HSE06@PBE gives Cs2MgCdBr6 (P-6m2) ((2,2) superlattice) a computed band gap of 4.40 eV.

TPSS predicts that Ga2Al2SiCO2 (P3m1) ((2,2) superlattice) has a computed band gap of 0.00 eV.